Calculations on the (20-1) facet of Ag1 Cu1 Te3 Ti1 [C2/m] (Te-terminated, with Te and TiTe beneath) with r²SCAN+rVV10 yield an out-of-plane displacement of outer tellurium atoms (positive away from the slab centre) of 0.02 angstrom. With r2SCAN, we obtain for the (010) facet of Mg2 O1 S1 [Pmmn] (Mg2 O1 S1-terminated, with Mg2 O1 S1 beneath) an out-of-plane displacement of outer oxygen atoms (positive away from the slab centre) of 0.02 angstrom and an out-of-plane displacement of outer sulfur atoms (positive away from the slab centre) of 0.01 angstrom. Calculations on the (20-1) facet of Al4 O8 Si1 [C2/m] (O-terminated, with Al beneath) with r2SCAN yield an out-of-plane displacement of outer oxygen atoms (positive away from the slab centre) of 0.02 angstrom. With r²SCAN+rVV10, we obtain for the (10-17) surface of InSb2Te4 [R-3m] (ending in Te over SbTe) an out-of-plane displacement of outer tellurium atoms (positive away from the slab centre) of 0.00 angstrom. Calculations on the (101) surface of Pt2RhSb [P4/mmm] (ending in half a plane of PtSb over PtRh) with r2SCAN yield an out-of-plane displacement of outer platinum atoms (positive away from the slab centre) of -0.24 angstrom and an out-of-plane displacement of outer antimony atoms (positive away from the slab centre) of -0.24 angstrom. With r2SCAN, we obtain for the (102) facet of As4 Be1 Ge2 Zn1 [I-42m] (As-terminated, with BeZnGe2As2 beneath) an out-of-plane displacement of outer arsenic atoms (positive away from the slab centre) of 0.11 angstrom. With r2SCAN, we obtain for the (001) facet of Li1 N2 U1 [I41/amd] (N-terminated, with LiU beneath) an out-of-plane displacement of outer nitrogen atoms (positive away from the slab centre) of -0.53 angstrom. With r²SCAN+rVV10, we obtain for the (101) surface of PrTeCl [P4/nmm] (ending in Te over Cl) an out-of-plane displacement of outer tellurium atoms (positive away from the slab centre) of 0.00 angstrom. Calculations on the (100) facet of Mg1 Mo2 O4 [Fd-3m] (terminated by half a plane of Mo2O4, with Mg beneath) with r²SCAN+U yield an out-of-plane displacement of outer molybdenum atoms (positive away from the slab centre) of -0.42 angstrom and an out-of-plane displacement of outer oxygen atoms (positive away from the slab centre) of -0.04 angstrom. With r2SCAN, we obtain for the (110) surface of Cu2MnGeS4 [Pmn21] (ending in MnS over CuS) an out-of-plane displacement of outer sulfur atoms (positive away from the slab centre) of 0.09 angstrom and an out-of-plane displacement of outer manganese atoms (positive away from the slab centre) of -0.71 angstrom. With r2SCAN, we obtain for the (110) facet of La3 Sn1 [Pm-3m] (terminated by half a plane of LaSn, with 2 La beneath) an out-of-plane displacement of outer tin atoms (positive away from the slab centre) of -0.35 angstrom and an out-of-plane displacement of outer lanthanum atoms (positive away from the slab centre) of -0.10 angstrom. With r²SCAN+rVV10, we obtain for the (10-1) surface of Pb3SI3Br [P21/m] (ending in I (out of PbIBr) over PbBr (out of PbIBr) and Pb) an out-of-plane displacement of outer iodine atoms (positive away from the slab centre) of 0.11 angstrom. With r²SCAN+rVV10, we obtain for the (401) facet of As1 Ge2 S2 [C2/m] (S-terminated, with Ge beneath) an out-of-plane displacement of outer sulfur atoms (positive away from the slab centre) of -0.71 angstrom. With r²SCAN+rVV10, we obtain for the (101) facet of Br3 In1 Mg1 [Pnma] (Br-terminated, with In beneath) an out-of-plane displacement of outer bromine atoms (positive away from the slab centre) of -0.12 angstrom. Calculations on the (101) facet of Ge2 In1 Sr5 [I4/mcm] (terminated by half a plane of In, with Sr beneath) with r2SCAN yield an out-of-plane displacement of outer indium atoms (positive away from the slab centre) of -0.36 angstrom. With r2SCAN, we obtain for the (101) surface of SnF4 [I41/amd] (ending in F over F and 2 F) an out-of-plane displacement of outer fluorine atoms (positive away from the slab centre) of 0.34 angstrom. Calculations on the (001) facet of lithium tetrachloroaluminate (LiAlCl4) [P21/c] (terminated by 2 Cl, with Li beneath) with r2SCAN yield an out-of-plane displacement of outer chlorine atoms (positive away from the slab centre) of 0.05 angstrom. Calculations on the (100) facet of yttrium diselenide (YSe2) [P21/c] (Se-terminated, with Y beneath) with r2SCAN yield an out-of-plane displacement of outer selenium atoms (positive away from the slab centre) of 0.10 angstrom. With r2SCAN, we obtain for the (0001) facet of B13 C2 [R-3m] (terminated by 3 B, with C beneath) an out-of-plane displacement of outer boron atoms (positive away from the slab centre) of -0.27 angstrom. With r2SCAN, we obtain for the (001) facet of In2 Rh4 Y1 Zn1 [P4/mmm] (terminated by half a plane of ZnIn, with 2 Rh beneath) an out-of-plane displacement of outer zinc atoms (positive away from the slab centre) of -0.38 angstrom and an out-of-plane displacement of outer indium atoms (positive away from the slab centre) of 0.01 angstrom. Calculations on the (10-1) facet of Co2 La4 Sn5 [C2/m] (Sn-terminated, with La beneath) with r2SCAN yield an out-of-plane displacement of outer tin atoms (positive away from the slab centre) of -0.06 angstrom. With r²SCAN+rVV10, we obtain for the (100) facet of Ca3 Mg1 Ni2 [C2/m] (Ca-terminated, with Ca and Ca beneath) an out-of-plane displacement of outer calcium atoms (positive away from the slab centre) of -0.07 angstrom. Calculations on the (010) facet of β-bismuth ferrite (terminated by half a plane of BiO, with O beneath) with r²SCAN+U yield an out-of-plane displacement of outer bismuth atoms (positive away from the slab centre) of 0.20 angstrom and an out-of-plane displacement of outer oxygen atoms (positive away from the slab centre) of -0.54 angstrom. Calculations on the (10-10) facet of Co1 Dy3 Ga1 Se7 [P63] (terminated by half a plane of Co, with Se, Se, Se, Dy, Dy, Se, GaSe, Dy, Se, Se, Se, Se, Dy, GaSe, Se, Dy, Dy, Se, Se, Se and 2 Co beneath) with r2SCAN yield an out-of-plane displacement of outer cobalt atoms (positive away from the slab centre) of -0.82 angstrom.